Calculated properties

transition-state theory on rev-vdW-DF2//r2SCAN+rVV10 run on (101) face of α-cristobalite (SiO2) bearing 4.9 single silanols (≡Si–OH) per square nanometre, reaction B-O-H* + ZrCl4 → B-O-ZrCl3* + HCl (next cycle's ligand exchange; following O-H* + BCl3 → O-BCl2* + HCl and then O-BCl2* + H2O → O-BCl(OH)* + HCl and then O-BCl(OH)* + H2O → O-B(OH)2* + HCl; the grafted B is bonded to one O of the surface), lateral cell size 1.63 nm² (remark: r2SCAN+rVV10 missed its lab check on barriers; the products lie above the transition state) finished: log10 of the barrier-crossing rate in s⁻¹ per vacant site from the gas phase at 200 °C and 1 Torr = 4.4, log10 of the barrier-crossing rate in s⁻¹ per vacant site from the gas phase at 300 °C and 1 Torr = 3.8, log10 of the barrier-crossing rate in s⁻¹ per vacant site from the gas phase at 400 °C and 1 Torr = 3.3, log_10 k(100 °C) for barrier crossing by the adsorbed reactant (k in s⁻¹) = 5.7, log_10 k(200 °C) for barrier crossing by the adsorbed reactant (k in s⁻¹) = 7.2, log_10 k(300 °C) for barrier crossing by the adsorbed reactant (k in s⁻¹) = 8.1